Calculated properties

SrAl2GeO6 in C2/c (at 300 K) was studied in r2SCAN, where its single-grain lattice thermal conductivity κ_l (a axis, 100 nm grain) equals 2.2 W/mK, its grain-interior phonon thermal conductivity parallel to b at 100 nm grain size equals 1.7 W/mK and its lattice thermal conductivity along the c axis within a single 100 nm grain equals 3.1 W/mK.

rhombohedral cadmium zinc selenide (CdZn₄Se₅) in R3m, no. 160 was studied in r2SCAN, where its shortest Zn–Se bond length equals 2.44 Å and its shortest Cd–Se bond length equals 2.59 Å.

La2FeGaO6 in P21/c was studied in r2SCAN+U, where its La-projected mean phonon frequency equals 129 1/cm, its Fe-projected mean phonon frequency equals 260 1/cm, its Ga-projected mean phonon frequency equals 237 1/cm and its O-projected mean phonon frequency equals 389 1/cm.

orthorhombic SeSi in Cmc2₁, no. 36 was studied in r2SCAN with spin–orbit coupling (remark: The undoped crystal's own electrons and holes change the coefficient by 10 μV/K or more up to 10¹⁸ per cm³ at 600 K and up to 10¹⁹ at 900 K, and the second set's often at heavier doping and lower temperature too. Those values, of which some even have their sign reversed, hang on the gap, and on giving electrons and holes the same relaxation time. r2SCAN usually makes a gap too narrow. HSE06 gives these bands a gap of 1.01 eV), where its thermoelectric power of the undoped crystal parallel to the c axis at 300 K equals -494 μV/K, its thermoelectric power of the undoped crystal parallel to the c axis at 600 K equals -231 μV/K and its thermoelectric power of the undoped crystal parallel to the c axis at 900 K equals -159 μV/K.

Within r2SCAN+U, tetragonal tungsten molybdenum oxide (WMo₂O₆) in P4₂/mnm, no. 136 (at T = 600 K) is found to have a 50% thermal conductivity accumulation frequency at 100 nm grain size of 93 1/cm and a 90% thermal conductivity accumulation frequency at 100 nm grain size of 239 1/cm.

Y3O2F5 in Pnma was studied in r2SCAN, where its √⟨u_a²⟩ of Y at 298 K equals 0.063 Å, its Y rms displacement from equilibrium along b, ⟨u_b²⟩^(1/2), at 298 K equals 0.071 Å, its u_rms of Y along c at 298 K equals 0.065 Å, its √⟨u_a²⟩ of O at 298 K equals 0.069 Å, its O rms displacement from equilibrium along b, ⟨u_b²⟩^(1/2), at 298 K equals 0.074 Å and its u_rms of O along c at 298 K equals 0.077 Å.

Holes in CaCuScTe2Se in Cmcm was studied in HSE06 with spin–orbit coupling, where its S (600 K, doping 1e+18 cm⁻³) equals 505 μV/K, its S (600 K, doping 1e+19 cm⁻³) equals 314 μV/K, its S (600 K, doping 1e+20 cm⁻³) equals 159 μV/K and its S (600 K, doping 1e+21 cm⁻³) equals 52 μV/K.

Within HSE06 with spin–orbit coupling, hole-type charge carriers in tetragonal strontium calcium fluoride (SrCa₂F₆) in I4/mmm, no. 139 is found to have a peak relaxation-time-normalized power factor at 300 K of 35 ×10¹⁰ W/(m K² s), a peak relaxation-time-normalized power factor at 600 K of 52 ×10¹⁰ W/(m K² s) and a peak relaxation-time-normalized power factor at 900 K of 57 ×10¹⁰ W/(m K² s).